Simulation summary

r2SCAN shifted to the HSE06 gap gives Np2CeBa3O9 [P-3m1] a n(E ⊥ c) at 589 nm of 2.24 and a real part of the refractive index for E ∥ c at 589 nm of 2.27. r2SCAN+rVV10 shifted to the HSE06 gap gives AuCuK2Br6 [I4/mmm] a real part of the complex refractive index at 589 nm of 1.50. r2SCAN+U shifted to the HSE06 gap predicts that UCsCl4 [C2/c] has a real part of the complex refractive index at 589 nm of 1.48. r2SCAN+rVV10 shifted to the HSE06 gap predicts that PuLiBr3 [P2_1/m] has a real part of the complex refractive index at 589 nm of 1.49. r2SCAN+U shifted to the HSE06 gap gives MoCaO3 [P2_1/c] a real part of the complex refractive index at 589 nm of 2.71. r2SCAN+rVV10 shifted to the HSE06 gap predicts that SrYMnSe4 [P21/m] has a real part of the complex refractive index at 589 nm of 2.33. r2SCAN+U shifted to the HSE06 gap predicts that TaTi2O6 [C2/m] has a real part of the complex refractive index at 589 nm of 2.26. r2SCAN+rVV10 shifted to the HSE06 gap predicts that SrAsSe2F [P4/nmm] has a real part of the complex refractive index at 589 nm of 1.74. r2SCAN shifted to the HSE06 gap with spin–orbit coupling predicts that K2AtBr5 [P-1] has a real part of the complex refractive index at 589 nm of 2.96. r2SCAN+rVV10 shifted to the HSE06 gap gives PdFr2I2Cl4 [I4/mmm] a real part of the complex refractive index at 589 nm of 2.68. r2SCAN shifted to the HSE06 gap gives Rb2KHg3F12 [P-1] a n at 589 nm along the indicatrix axis 32° from the crystallographic c axis of 0.92, a 589 nm refractive index along an indicatrix axis inclined at 28° to a of 1.46 and an index of refraction at 589 nm along a principal axis tilted 44° from b of 1.57. r2SCAN+U shifted to the HSE06 gap gives MoSrO3 [P-1] a real part of the complex refractive index at 589 nm of 2.31.